The etch step (*O)3SiF + H2O(g) → (*O)2SiF(OH) + *OH (H2O breaking the Si-O back bond) on hydroxylated low-cristobalite SiO2(101) with 4.9 non-geminal silanols per nm² (1.63 nm² cell) was studied in transition-state theory on ωB97M-V//r²SCAN+rVV10 (remark: r2SCAN+rVV10 missed its lab check on barriers; a higher saddle may lie on the way), where its log10 of the rate per empty site in s⁻¹ for gas-phase reactant at 1 Torr crossing the barrier at 25 °C equals -16.7, its log10 of the rate per empty site in s⁻¹ for gas-phase reactant at 1 Torr crossing the barrier at 250 °C equals -8.7, its log10 of the rate per empty site in s⁻¹ for gas-phase reactant at 1 Torr crossing the barrier at 600 °C equals -4.2, its log10 of the rate constant (s⁻¹) from the adsorbed state at 25 °C equals -15.8, its log10 of the rate constant (s⁻¹) from the adsorbed state at 250 °C equals -3.8 and its log10 of the rate constant (s⁻¹) from the adsorbed state at 600 °C equals 2.6.

A C atom (bonded to 3 F and C; C-F 1.32 to 1.35 Å, C-C 1.54 Å) of gaseous hexafluoroacetylacetone (enol) (Hhfac) (isolated molecule) was studied in r²SCAN ΔSCF on r²SCAN+rVV10 geometries, where its C 1s binding energy (referenced to the vacuum level, calibrated to one measured line) equals 298.76 eV, its carbon 1s core-electron binding energy shift (ΔCEBE) from C bonded to 4 H in gaseous CH4 equals 7.92 eV, its initial-state component of the C 1s binding energy shift with respect to C coordinated by 4 H atoms in gaseous CH4 equals 8.19 eV and its C 1s BE shift due to final-state effects, referenced to C with 4 bonded H neighbors in CH4 vapor equals -0.27 eV.

A Co interstitial in α-Al2O3 in #167 (in its lowest form at each charge) was studied in DFT (r2SCAN) (remark: the supercell may bias an open shell's anisotropy; not checked against measurements), where its dE_f/dε_∥ ((001) biaxial strain, tension positive, charge state +2, EF = E_VBM) equals -8 meV/% and its formation energy change per unit tensile strain under [100] uniaxial stress, q = +2, EF at the valence band maximum equals -3 meV/%.

Within one-shot HSE06 on r²SCAN+rVV10 orbitals and geometries, an unsupported (011) nanosheet comprising 12 cationic layers of orthorhombic Pca21-ZrO2 (polar axis c, bare, faces named by its polarization as cut) (remark: not checked against measurements; the film left that phase as it relaxed, and what it became depends on the search) is found to have a slab energy in excess of the bulk crystal divided by the total area of both surfaces of 1.240 J/m^2 and an energy with respect to the bulk monoclinic (P21/c) phase of 306.4 meV per cation.